Computed values

Compound & Symmetry & Case & Method & Remark & Result \\
\hline
Sn$_2$SrBa$_3$O$_8$ & Amm2, orthorhombic & - & GGA-PBEsol & - & volume 15.9 Å³/atom \\
SnSi$_7$ & P$\bar{4}$3m, cubic & under uniaxial strain of +1% in the [110] direction & GGA-PBEsol & doubtful: the gap is so narrow that the bands may be crossed or inverted & calculated band gap 0.08 eV \\